Within PBEsol, a (001) surface slab of VSr2O4 (about 13 Å thick, with calcium in place of the outermost strontium) is found to have a net moment of 0.11 μB/atom.

a (0 0 1)-oriented rocksalt barium monoselenide surface [Fm-3m, no. 225] (16.7 Å thick) was studied in r2SCAN+D3(BJ), where its electron affinity equals 2.17 eV. As measured, BaSe (cubic, Fm-3m) has an electron affinity of 0.95 eV (298 K).

AlYScN3 [P3m1, no. 156] was studied in PBEsol (remark: doubtful: it includes the strain energy of another functional's geometry), where its energy of formation equals -1.67 eV/atom.

Within PBE, Rh3Pt5 [I4/mmm, no. 139] is found to have a bulk modulus of 252 GPa.

Within vdW-DF2, F_O in rocksalt nickelous oxide (1 out of 16) (remark: doubtful: the cells may be in different spin or electronic states, so their differences needn't come from the stated change) is found to have a density of states within about 0.4 eV of the Fermi level of 0.484 states/eV per atom, a spin polarisation near the Fermi level of -14.24 %, a net spin moment of the cell of 28.6 μB and a largest spin moment on one atom of 1.482 μB.

a (11-20)-oriented CdPb4STe4 surface [R3m, no. 160] (4.4 Å thick) was studied in SCAN (remark: doubtful: it includes the strain energy of another functional's geometry), where its surface energy equals 0.19 J/m2.

Within r2SCAN+rVV10, InAlPBi [Cm, no. 8] is found to have a volume of 28.4 Å³/atom.

Co_Pt (next to 5 Al, 3 Cu and 3 Pt) in Al2CuPt2 [P3m1, no. 156] (1 out of 12) was studied in MACE-MPA-0 (machine-learned potential), where its substitution energy equals 1.22 eV.

Within PBEsol+D3(BJ), a (11-20)-oriented Zn2CdMgO4 surface [P3m1, no. 156] (8.4 Å thick) is found to have an electron affinity of 4.41 eV.

SnHfSiGeO8 [I-4, no. 82] was studied in MACE-MPA-0 (machine-learned potential), where its volume equals 10.3 Å³/atom.

Al_Zn (6-fold site) in Zn5Ca [P6/mmm, no. 191] (doped with 3.33% aluminum) was studied in PBEsol (remark: doubtful), where its density of states within about 0.4 eV of the Fermi level equals 0.329 states/eV per atom.

Ta2NbTi2C5 [R3m, no. 160] was studied in LDA, where its density of states within about 0.4 eV of the Fermi level equals 0.315 states/eV per atom.